Calculated properties

Al2O3/In0.5Ga0.5As(110), O atom (bonded to 3 Al at 1.72 to 1.89 Å; 1.2 Å into the amorphous Al2O3 from the interface) in a stack
functional: hybrid DFT (HSE06)
remark: one small model of the interface; the alloy is an ordered stand-in
O IAO charge (ground state): -0.92 e

amorphous HfO2 on amorphous In2O3, O atom (bonded to 4 Hf at 2.15 to 2.24 Å; 5.1 Å into the amorphous HfO2 from the interface) in a stack
functional: hybrid DFT (HSE06)
remark: one small model of the interface
O IAO charge (ground state): -0.79 e

SiO2/Si(111) interface, O atom (bonded to 2 Si at 1.60 to 1.72 Å with an angle of 129°; 2.3 Å from the defect's centre; 1.0 Å into the amorphous SiO2 from the interface) at interstitial H (charge -1; 0.5 Å into the amorphous SiO2 from the interface) in a stack
functional: hybrid DFT (HSE06)
remark: one small model of the interface
O IAO charge (ground state): -0.93 e

Si(001)-supported HfO2/SiO2 containing La dopants, O atom (bonded to 1 Si at 1.61 Å and 2 La at 2.37 to 2.44 Å; 0.2 Å into the amorphous HfO2 from the SiO2/HfO2 interface nearest the channel's upper face) in a stack
functional: hybrid DFT (HSE06)
remark: one small model of the interface
O IAO charge (ground state): -0.83 e

SiO2/Si0.75Ge0.25(110) stack with the Si0.75Ge0.25 coherently strained to silicon, O atom (bonded to 3 Si at 1.77 to 1.81 Å; 1.8 Å from the defect's centre; 3.7 Å into the amorphous SiO2 from the interface) at a Si dangling bond (backed by three O) (charge +1; 4.0 Å into the amorphous SiO2 from the interface) in a stack
functional: hybrid DFT (HSE06)
remark: one small model of the interface; atoms move off their sites
O IAO charge (ground state): -0.83 e

all-amorphous HfO2-on-SiO2 stack, O atom (bonded to 1 Si at 1.64 Å and 2 Hf at 2.19 to 2.22 Å; 4.5 Å from the defect's centre; 0.9 Å into the amorphous HfO2 from the interface) at an O vacancy (charge 0; 3.1 Å into the amorphous SiO2 from the interface) in a stack
functional: hybrid DFT (HSE06)
remark: one small model of the interface
O IAO charge (ground state): -0.85 e

ZrO2/SiO2 on Si(001), O atom (bonded to 2 Si at 1.61 to 1.64 Å with an angle of 125°; 2.3 Å into the amorphous SiO2 from the SiO2/ZrO2 interface nearest the channel's lower face) in a stack
functional: hybrid DFT (HSE06)
remark: one small model of the interface
O IAO charge (ground state): -0.92 e

all-amorphous ZrO2-on-SiO2 stack, O atom (bonded to 2 Si at 1.63 to 1.64 Å with an angle of 129°; 6.1 Å into the amorphous SiO2 from the interface) in a stack
functional: hybrid DFT (HSE06)
remark: one small model of the interface
O IAO charge (ground state): -0.93 e

amorphous SiO2 on (010) β-Ga2O3, O atom (bonded to 3 Ga at 1.79 to 1.94 Å; 1.0 Å into the β-Ga2O3 from the interface) in a stack
functional: hybrid DFT (HSE06)
remark: one small model of the interface
O IAO charge (ground state): -0.78 e

all-amorphous Al2O3-on-In3GaZn2O8 stack, O atom (bonded to 2 Zn at 1.95 to 1.96 Å and 2 In at 2.10 to 2.31 Å; 1.7 Å into the amorphous In3GaZn2O8 from the interface) in a stack
functional: hybrid DFT (HSE06)
remark: one small model of the interface
O IAO charge (ground state): -1.08 e

Hf0.5Zr0.5O2/SiO2 on Si(001), O atom (bonded to 1 Si at 1.57 Å and 1 Zr at 2.01 Å with an angle of 125°; 0.2 Å into the amorphous Hf0.5Zr0.5O2 from the SiO2/Hf0.5Zr0.5O2 interface nearest the channel's upper face) in a stack
functional: hybrid DFT (HSE06)
remark: one small model of the interface
O IAO charge (ground state): -0.86 e

1L MoS2 covered by amorphous Al2O3, O atom (bonded to 2 Al at 1.71 to 1.87 Å with an angle of 90°; 0.0 Å from the defect's centre; 1.3 Å into the amorphous Al2O3 from the interface) at an O dangling bond (backed by one Al) (charge -1; 1.3 Å into the amorphous Al2O3 from the interface) in a stack
functional: HSE06 on HSE06+D3(BJ) geometries
remark: one small model of the interface
O IAO charge (ground state): -1.00 e

amorphous Al2O3 on (-201) β-Ga2O3, O atom (bonded to 3 Al at 1.75 to 1.87 Å; 3.0 Å from the defect's centre; 3.4 Å into the amorphous Al2O3 from the interface) at an O vacancy (charge +2; 5.4 Å into the amorphous Al2O3 from the interface) in a stack
functional: hybrid DFT (HSE06)
remark: one small model of the interface; the glass has partly ordered; includes a wider rearrangement of the stack; atoms move off their sites
O IAO charge (ground state): -0.90 e

SiO2 on the polar faces of GaN, O atom (bonded to 2 Si at 1.60 to 1.61 Å with an angle of 152°; 5.2 Å into the amorphous SiO2 from the interface at the N face (000-1) of GaN) in a stack
functional: hybrid DFT (HSE06)
remark: one small model of the interface
O IAO charge (ground state): -0.92 e

all-amorphous Al2O3-on-InGa3Zn2O8 stack, O atom (bonded to 1 Ga at 1.88 Å, 2 Zn at 1.98 to 2.07 Å and 1 In at 2.23 Å; 6.5 Å into the amorphous InGa3Zn2O8 from the interface) in a stack
functional: hybrid DFT (HSE06)
remark: one small model of the interface
O IAO charge (ground state): -1.03 e

amorphous HfO2 on monolayer MoS2, O atom (bonded to 5 Hf at 2.13 to 2.79 Å; 2.3 Å from the defect's centre; 6.1 Å into the amorphous HfO2 from the interface) at an O vacancy (charge +2; 6.1 Å into the amorphous HfO2 from the interface) in a stack
functional: HSE06 on HSE06+D3(BJ) geometries
remark: one small model of the interface; includes a wider rearrangement of the stack
O IAO charge (ground state): -0.83 e